Simulation summary

According to PET-MAD-S 1.6 (machine-learned potential), N$_{2}$Ra (C2/c) (+1.5% biaxial (010) strain at constant perpendicular cell length) has a ΔE vs. the undeformed cell of 2.398 meV per atom and an average of the two in-plane principal stresses (tension taken as positive) of 1.264 GPa. At the r2SCAN level, KO$_{4}$Se (P-1) (+2.25% uniaxial deformation along [100]) (remark: doubtful: it relaxed to a cell whose proportions differ from the given one's by over 8%) shows a ΔE vs. the undeformed cell of 0.234 meV per atom and a tension-positive uniaxial stress of 0.330 GPa. According to r2SCAN, ordered Cd$_{0.25}$Hg$_{0.75}$S$_{0.25}$Te$_{0.75}$ (Amm2) (+2% biaxial (001) strain at constant perpendicular cell length) has a ΔE vs. the undeformed cell of 6.864 meV per atom and an average of the two in-plane principal stresses (tension taken as positive) of 1.671 GPa. At the PET-OMat-S (machine-learned potential) level, Au$_{2}$Pb (Fd-3m) (-1.5% biaxial (001) strain at constant perpendicular cell length) shows a ΔE vs. the undeformed cell of 5.742 meV per atom and an average of the two in-plane principal stresses (tension taken as positive) of -2.874 GPa. According to MACE-MPA-0 (machine-learned potential), AlNdSi$_{2}$ (P-3m1) ((0001) in-plane biaxial strain of +1.6%) has a ΔE vs. the undeformed cell of 4.492 meV per atom and an average of the two in-plane principal stresses (tension taken as positive) of 2.134 GPa. At the SevenNet-0 (machine-learned potential) level, Co$_{3}$CuNb$_{2}$ (R-3m) ((10-10) in-plane biaxial strain of +2%) shows a ΔE vs. the undeformed cell of 8.326 meV per atom and an average of the two in-plane principal stresses (tension taken as positive) of 4.975 GPa. According to r2SCAN, TiV2NiSi2 (R-3m) (-4.5% biaxial strain in the (0001) plane, other dimensions held) has a ΔE vs. the undeformed cell of 61.19 meV per atom and an average of the two in-plane principal stresses (tension taken as positive) of -15.16 GPa. According to r2SCAN+D3(BJ), Ag$_{15}$Cl$_{3}$P$_{4}$S$_{16}$ (I-43d) ((110) in-plane biaxial strain of -3%) (remark: doubtful: the cells may differ in a second way, such as a distortion that only some of them made, so their differences needn't come from the stated change) has a ΔE vs. the undeformed cell of -0.264 meV per atom and an average of the two in-plane principal stresses (tension taken as positive) of -0.827 GPa. According to PET-OMat-S (machine-learned potential), ordered CsPbI$_{0.75}$Cl$_{2.25}$ (Pm) ((100) in-plane biaxial strain of +1%) has a ΔE vs. the undeformed cell of 0.438 meV per atom and an average of the two in-plane principal stresses (tension taken as positive) of 0.177 GPa. At the r2SCAN+rVV10 level, C$_{16}$H$_{4}$Cl$_{4}$N$_{4}$ (P-1) ((001) in-plane biaxial strain of -0.5%) shows a ΔE vs. the undeformed cell of 0.059 meV per atom and an average of the two in-plane principal stresses (tension taken as positive) of -0.129 GPa. At the PET-OMAD-S (machine-learned potential) level, 3C-CSi (+2% biaxial (111) strain at constant perpendicular cell length) shows a ΔE vs. the undeformed cell of 14.17 meV per atom and an average of the two in-plane principal stresses (tension taken as positive) of 10.51 GPa. At the PBEsol level, chalcopyrite AgInSe$_{2}$ (+0.8% uniaxial deformation along [001]) shows a ΔE vs. the undeformed cell of 0.111 meV per atom and a tension-positive uniaxial stress of 0.193 GPa. At the PET-MAD-S 1.6+D3(BJ) (machine-learned potential) level, Ca$_{5}$MgSTe$_{5}$ (Cm) ((100) in-plane biaxial strain of -0.75%) shows a ΔE vs. the undeformed cell of 0.868 meV per atom and an average of the two in-plane principal stresses (tension taken as positive) of -0.629 GPa. At the PET-OMat-S (machine-learned potential) level, Ta6Al7 (R-3m) (-1% uniaxial strain along [11-20]) shows a ΔE vs. the undeformed cell of 1.220 meV per atom and a tension-positive uniaxial stress of -2.445 GPa. According to GFN1-xTB (tight binding), ramsdellite O$_{2}$Ti ((100) in-plane biaxial strain of +2%) has a ΔE vs. the undeformed cell of 5.430 meV per atom and an average of the two in-plane principal stresses (tension taken as positive) of 4.279 GPa. At the PET-OMAD-S (machine-learned potential) level, Nb2WSi3C6 (P3m1) (+2% uniaxial strain along [1-100]) shows a ΔE vs. the undeformed cell of 3.828 meV per atom and a tension-positive uniaxial stress of 5.126 GPa. According to PET-OMAD-S+D3(BJ) (machine-learned potential), As$_{3}$SbSe$_{6}$ (P2$_{1}$/m) (+0.8% uniaxial deformation along [100]) has a ΔE vs. the undeformed cell of 0.238 meV per atom and a tension-positive uniaxial stress of 0.421 GPa. At the r2SCAN-L level, Mg$_{3}$Rh$_{4}$Ti (P4/mmm) (+1.2% uniaxial deformation along [001]) (remark: doubtful) shows a ΔE vs. the undeformed cell of 0.736 meV per atom. According to SevenNet-0 (machine-learned potential), B2 W$_{0.5}$Mo$_{0.5}$ ((001) in-plane biaxial strain of +1%) has a ΔE vs. the undeformed cell of 2.417 meV per atom and an average of the two in-plane principal stresses (tension taken as positive) of 2.430 GPa. At the LDA level, CCdN$_{2}$ (R-3m) (+2.4% shear, axes [11-20] and [0001]) shows a ΔE vs. the undeformed cell of 0.096 meV per atom and a shear stress of 0.095 GPa. According to PET-OMAD-S (machine-learned potential), C54 Al$_{2}$Ru ((001) in-plane biaxial strain of +2%) has a ΔE vs. the undeformed cell of 10.56 meV per atom and an average of the two in-plane principal stresses (tension taken as positive) of 5.937 GPa. According to MACE-MPA-0 (machine-learned potential), Ir$_{8}$Ru (I4/mmm) (-3% uniaxial deformation along [100]) has a ΔE vs. the undeformed cell of 27.84 meV per atom and a tension-positive uniaxial stress of -21.51 GPa. At the PET-OMat-S (machine-learned potential) level, Sc2GeO5 (C2/c) (-1% uniaxial strain along [010]) shows a ΔE vs. the undeformed cell of 0.699 meV per atom and a tension-positive uniaxial stress of -1.711 GPa. At the PET-OMat-S (machine-learned potential) level, In3GaAs4 (I4/mmm) (+0.8% biaxial strain in the (001) plane) shows a ΔE vs. the undeformed cell of 1.118 meV per atom and an average of the two in-plane principal stresses (tension taken as positive) of 0.968 GPa.